Nb2Ni4Al3Ge3 [I4/mmm], at 10 GPa | DFT (r2SCAN) | volume change -5.212 %
HgZn₃SeTe₃ [R3m], at 2 GPa | DFT (r2SCAN) | volume change -3.678 %